DFT results

Within DFT (PBEsol), MoRh2Zn (Pmmm) is found to have an E_form of -0.25 eV/atom.
Ga2BP3 (Cmc2_1) (+1.5% uniaxial deformation along [010]) was studied in r2SCAN meta-GGA, where its lowest ω_opt(Γ) (< 0 if imaginary) equals 102.5 cm^-1, its average electronic part of the relative permittivity equals 9.769 and its orientationally averaged refractive index in the long-wavelength limit equals 3.126.
LaZnSi (I-4m2) was studied in vdW-DF2, where its E_form equals -0.54 eV/atom.
KBiZr2O6 (P4mm) was studied in r2SCAN meta-GGA, where its lowest ω_opt(Γ) (< 0 if imaginary) equals -40.93 cm^-1.
Within optB86b-vdW, TiNiCuAl (F-43m) (under biaxial strain of +0.5% in the (001) plane) is found to have a volume of 13.0 Å³ per atom.
Within r2SCAN+SOC, Pd4SnBi (F-43m) (lattice parameters set to Ag4SnBi values) is found to have a mean density of states in a window of roughly ±0.2 eV centred on EF of 0.985 states/eV per atom.
Within DFT (PBEsol), Li2Ga2Se3Te (C2) (under biaxial strain of -2% in the (010) plane) is found to have a low-frequency dielectric constant of 9.2.
PdCu2 (C2/m) ([100] axis strained by +2.4%, remaining dimensions unchanged) was studied in MEAM (force field), where its strain energy equals 4.687 meV/atom and its uniaxial stress (+ tensile, − compressive) equals 4.925 GPa.
Within mBJ, CsAuO2 (C2/m) is found to have a hole eff. mass (directional harmonic avg.) of 1.660 m₀.
Within MACE-MPA-0 (machine-learned potential), Ba2LaSbO6 (Fm-3m) (on the lattice of Ba2HoSbO6) (remark: without LO-TO splitting) is found to have a highest-frequency Γ mode without LO–TO splitting of 807 cm^-1.
Xe (P6_3/mmc) (P = 3 GPa) was studied in r2SCAN+D3(BJ), where its volume equals 44.1 Å³ per atom.
Nb6CN5 (P-31m) was studied in PET-MAD-S 1.6 (machine-learned potential), where its single-crystal elastic constant C44 equals 174.7 GPa, its ν_VRH equals 0.212, its polycrystalline longitudinal elastic wave velocity vl equals 7.829 km/s, its aggregate shear-wave velocity VS equals 4.733 km/s and its θD from the mean sound velocity equals 704.5 K.
Mn3InC (Pm-3m) was studied in HISS, where its calculated E_gap equals 0.00 eV.
Within vdW-DF2, SrPdAuSi2 (I-4m2) is found to have a volume of 21.3 Å³ per atom.
Al2C (P-3m1) was studied in r2SCAN meta-GGA, where its E_form equals 0.22 eV/atom.
Within DFT (PBEsol), V3WSi2 (Fmm2) is found to have a volume of 13.3 Å³ per atom.